Simulation summary

Crystal	Functional	Remark	0 K thermochemical limit for the reaction [eV]
gas-phase dissociative ionization e⁻ + PH2(NEt2) → PH(NEt2) + H⁺ + 2 e⁻	CCSD(T)//ωB97X-D3(BJ)	not checked against measurements	16.70
the gas-phase ion-pair formation e⁻ + PI3 → PI2⁺ + I⁻ + e⁻	ωB97M-V//ωB97X-D3(BJ)	not checked against measurements	7.01
dissociative electron ionisation of an isolated SiCl2I2 molecule into SiCl2I⁺, atomic iodine and 2 outgoing electrons	r2SCAN-D4//ωB97X-D3(BJ)	not checked against measurements	10.56
Br⁻ production by DEA to gas-phase InClBr with InCl as the neutral fragment	B2GP-PLYP-D3(BJ)//ωB97X-D3(BJ)	not checked against measurements	-1.90
the gas-phase dissociative ionization e⁻ + ZnEt(OEt) → Zn(OEt)⁺ + C2H5 + 2 e⁻	r2SCAN-D4//ωB97X-D3(BJ)	not checked against measurements	10.95
dissociative electron attachment to gas-phase FeI(CO) producing FeI⁻ and CO	B2GP-PLYP-D3(BJ)//ωB97X-D3(BJ)	not checked against measurements	0.36
ionizing collision of an electron with a free GaCl3(PH3) molecule producing GaCl2(PH3) + Cl⁺ + 2e	PBE0-D3(BJ)//ωB97X-D3(BJ)	not checked against measurements	17.25
the gas-phase dissociative ionization e⁻ + RuF2(NH2) → RuF2⁺ + NH2 + 2 e⁻	CCSD(T)//ωB97X-D3(BJ)	not checked against measurements; a ground state's spin is unsure	12.55